At the r2SCAN+rVV10 level, the (11$\bar{2}$0) surface plane of rhombohedral CrAuTe$_{2}$ [No. 166] (film thickness 5.9 Å) shows a magnetic moment of 0.75 μ_B/atom.

According to DFT (PBEsol), a neutral O vacancy (next to 1 Cu and 3 Ga) in CuInGa4O8 [F-43m] (28-atom cell, from the pure elements) has a ΔE$_{f}$ of 4.13 eV.

At the DFT (PBEsol) level, magnesium on the tin site in cubic niobium stannide (1/8 substitution) shows a lattice parameter a of 5.255 Å, a mean dopant–neighbour distance over the 12 closest atoms of 2.940 Å and a volume change per atom of -0.197 %.

According to r2SCAN meta-GGA, the (10$\bar{1}$0) surface plane of hexagonal AuCuO$_{2}$ [No. 194] (film thickness 10.3 Å) has a surface energy per unit area of 0.73 J m⁻².

According to HSE06 hybrid DFT, triclinic ordered Ge$_{2.5}$Si$_{2.5}$C [No. 1] has a DOS within ~0.4 eV of E$_{F}$ of 0.061 states/eV per atom.

At the DFT (PBEsol) level, aluminum on the vanadium site in B2 RuV [No. 221] (1/16 substitution) shows an energy of substitution of -1.75 eV.

At the HSE06 hybrid DFT level, the (010) surface of Sb4Se3Te3 [Immm] (12.1 Å film) shows a calculated energy band gap of 0.00 eV. Measurements on bulk Sb2Se1.5Te1.5 (alloy) find an optical gap of 0.09 eV (optical properties).

According to r2SCAN meta-GGA, the (10$\bar{1}$0) surface plane of hexagonal BiSrNa [No. 189] (film thickness 14.4 Å) has a surface energy per unit area of 0.63 J m⁻².

According to DFT-LDA, a neutral Ba interstitial in BaSrGeO4 [P21/m] (28-atom cell) has a calculated maximum gap around the Fermi energy of 2.498 eV and a calculated occupied-unoccupied gap of 2.498 eV.

At the DFT (PBEsol) level, a neutral aluminum vacancy defect in tetragonal AlRu$_{4}$Sc$_{2}$Mg [No. 123] (calculated in a cell of 32 atoms) shows a DOS within ~0.4 eV of E$_{F}$ of 0.849 states/eV per atom.

At the HSE06 hybrid DFT level, the (001) surface plane of monoclinic Ga$_{2}$La$_{5}$ [No. 15] (film thickness 13.0 Å) shows a DOS within ~0.2 eV of E$_{F}$ of 0.925 states/eV per atom.

According to DFT-LDA, the (110) surface plane of cubic AlDy [No. 221] (film thickness 5.0 Å) has a work function φ of 3.08 eV.

According to vdW-DF3-opt1, hexagonal GaPd$_{2}$La [No. 194] has a DOS within ~0.2 eV of E$_{F}$ of 0.526 states/eV per atom.

According to r2SCAN+SOC, rhombohedral ordered Ba$_{0.5}$Ca$_{0.5}$ [No. 166] has a DOS within ~0.4 eV of E$_{F}$ of 1.399 states/eV per atom.

According to DFT (PBEsol), the (110) surface plane of orthorhombic Zn$_{2}$Fe [No. 63] (film thickness 10.2 Å) has a work function φ of 4.41 eV.

According to DFT-LDA, the (100) surface plane of orthorhombic Al$_{2}$InNP$_{2}$ [No. 44] (film thickness 3.8 Å) has a calculated energy band gap of 2.32 eV.